{"compound": "non-crystalline GeO2", "system": "reaction Ge-O + H2O → Ge-OH + H-O of one molecule with one Ge-O bond, product of attack on a representative 1.76 Å Ge–O bond, attacked Ge initially coordinated by 4 O, leaving O by 2 Ge at 126° to that bond", "method": "r2SCAN+rVV10", "remark": "a learned potential made the glass; other bonds change too", "Bader charge on the attacked Ge atom [e]": 2.48, "AIM charge on the departing oxygen atom [e]": -1.23, "Bader charge of the molecule-derived O [e]": -1.32, "partial charge (Bader) on the transferred H [e]": 0.64}